First-principles data

* YScIn2N4 [R-3m], +1.6% uniaxial strain along [0001], other dimensions held: PBEsol energy relative to the unstrained cell 3.036 meV/atom, uniaxial stress, positive in tension 5.152 GPa